In2BeO4 in I4/mmm; a calculation of effective masses (r²SCAN on HSE06's structure, without spin-orbit coupling); hole mass in the lightest direction 0.90 mₑ; holes' distance to the next band at their edge 0.75 eV; least vertical distance from the electrons' band to the next, near its edge, in r2SCAN 3.76 eV; holes' least distance to the next band, among the states near their edge 0.75 eV
Ga3InAsP3 in Pmm2; a calculation of effective masses (r²SCAN on HSE06's structure, without spin-orbit coupling); hole mass in the lightest direction 0.14 mₑ; holes' distance to the next band at their edge 0.24 eV; electrons' least distance to the next band, among the states near their edge 0.22 eV; holes' least distance to the next band, among the states near their edge 0.15 eV; mean mass of the heavier carrier in r2SCAN 0.36 mₑ
alpha-hafnium nitride bromide; r²SCAN+D4; hole mass in the lightest direction 0.36 mₑ; holes' distance to the next band at their edge 0.65 eV; mean electron mass within the layers 0.35 mₑ
Cs2O (cesium monoxide) in R-3m; a calculation of effective masses (r²SCAN on HSE06's structure, without spin-orbit coupling); hole mass in the lightest direction 3.64 mₑ; hole mass in the heaviest direction 9.09 mₑ; holes' distance to the next band at their edge 0.26 eV; electrons' least distance to the next band, among the states near their edge 2.91 eV; holes' least distance to the next band, among the states near their edge 0.12 eV
PdAgCsCl6 in F-43m; a calculation of effective masses (r²SCAN on HSE06's structure, without spin-orbit coupling); hole mass in the lightest direction 2.37 mₑ; hole mass in the heaviest direction 2.37 mₑ; holes' distance to the next band at their edge 0.00 eV; electrons' least distance to the next band, among the states near their edge 1.75 eV; holes' least distance to the next band, among the states near their edge 0.00 eV; greatest mass of either carrier in any direction in r2SCAN 2.37 mₑ
In2Zn3Te6 in R3; a calculation of effective masses (r²SCAN on HSE06+D3's structure, without spin-orbit coupling); hole mass in the lightest direction 0.89 mₑ; hole mass in the heaviest direction 0.90 mₑ; holes' distance to the next band at their edge 0.00 eV; electrons' least distance to the next band, among the states near their edge 0.74 eV; holes' least distance to the next band, among the states near their edge 0.00 eV; mean mass of the heavier carrier in r2SCAN 0.90 mₑ
chalcopyrite BeCN2; a calculation of effective masses (r²SCAN on HSE06's structure, without spin-orbit coupling); hole mass in the lightest direction 0.71 mₑ; hole mass in the heaviest direction 0.72 mₑ; holes' distance to the next band at their edge 0.28 eV; least vertical distance from the electrons' band to the next, near its edge, in r2SCAN 3.71 eV; holes' least distance to the next band, among the states near their edge 0.21 eV
AlAuO2 in I-4m2; DFT (r2SCAN); hole mass in the lightest direction 0.81 mₑ; holes' distance to the next band at their edge 1.41 eV; electrons' least distance to the next band, among the states near their edge 3.10 eV; least vertical distance from the holes' band to the next, near its edge, in r2SCAN 1.39 eV
ZnLa2O4 in I4/mmm; a calculation of effective masses (r²SCAN on HSE06's structure, without spin-orbit coupling); hole mass in the lightest direction 0.47 mₑ; holes' distance to the next band at their edge 1.86 eV; electrons' least distance to the next band, among the states near their edge 1.15 eV; holes' least distance to the next band, among the states near their edge 1.77 eV
Al3Li5Si2P2 in P42/nmc; a calculation of effective masses (r²SCAN on HSE06's structure, without spin-orbit coupling); hole mass in the lightest direction 0.34 mₑ; hole mass in the heaviest direction 1.34 mₑ; holes' distance to the next band at their edge 0.00 eV; electrons' least distance to the next band, among the states near their edge 0.00 eV; holes' least distance to the next band, among the states near their edge 0.00 eV; distance from the electrons' edge to the other spin's 0.00 eV
SbSeBr in Pnma; a calculation of effective masses (r²SCAN on HSE06+D3's structure, without spin-orbit coupling); hole mass in the lightest direction 0.46 mₑ; hole mass in the heaviest direction 1.11 mₑ; holes' distance to the next band at their edge 0.54 eV; electrons' least distance to the next band, among the states near their edge 0.00 eV; holes' least distance to the next band, among the states near their edge 0.42 eV
Ba2HgWO6 in Fm-3m; a calculation of effective masses (r²SCAN on HSE06's structure, without spin-orbit coupling); hole mass in the lightest direction 0.64 mₑ; hole mass in the heaviest direction 0.64 mₑ; holes' distance to the next band at their edge 0.00 eV; electrons' least distance to the next band, among the states near their edge 0.32 eV; holes' least distance to the next band, among the states near their edge 0.00 eV
rock-salt strontium monosulfide; a calculation of effective masses (r²SCAN on HSE06+D3's structure, without spin-orbit coupling); hole mass in the lightest direction 0.88 mₑ; hole mass in the heaviest direction 0.88 mₑ; holes' distance to the next band at their edge 0.00 eV; electrons' least distance to the next band, among the states near their edge 4.08 eV; holes' least distance to the next band, among the states near their edge 0.00 eV
AlSi3As in Cc; a calculation of effective masses (r²SCAN on HSE06's structure, without spin-orbit coupling); hole mass in the lightest direction 0.22 mₑ; hole mass in the heaviest direction 0.75 mₑ; holes' distance to the next band at their edge 0.00 eV; electrons' least distance to the next band, among the states near their edge 0.18 eV; holes' least distance to the next band, among the states near their edge 0.00 eV; distance from the electrons' edge to the other spin's 0.00 eV
SrLiSb in Pnma; a calculation of effective masses (r²SCAN on HSE06's structure, without spin-orbit coupling); hole mass in the lightest direction 0.19 mₑ; hole mass in the heaviest direction 0.84 mₑ; holes' distance to the next band at their edge 0.14 eV; electrons' least distance to the next band, among the states near their edge 0.46 eV; holes' least distance to the next band, among the states near their edge 0.08 eV; mean mass of the heavier carrier in r2SCAN 0.44 mₑ
Mg5SrAs4 in P2/m; r²SCAN+rVV10; hole mass in the lightest direction 0.44 mₑ; hole mass in the heaviest direction 1.14 mₑ; density-of-states mass of the holes 1.66 mₑ; holes' distance to the next band at their edge 0.17 eV; holes' least distance to the next band, among the states near their edge 0.00 eV; distance from the holes' edge to the other spin's 0.00 eV